{"compound": "SrAl2SnO6", "space_group": "P4/mmm", "method": "rigid-ion Morse (force field)", "remark": "without LO-TO splitting", "highest Γ-point phonon frequency [cm-1]": 849}